Task: estimate the DFT (r2SCAN) result for CoAsS(1 1 0) (Pmn2<sub>1</sub>) (no spin).
Answer: surface energy 0.94 J/m2

Q: What does DFT (r2SCAN) give for the (1 1 0) facet of KAg<sub>9</sub>Al<sub>2</sub> intermetallic (I4<sub>1</sub>/amd) (another cut)?
A: The surface energy is 0.78 J/m2.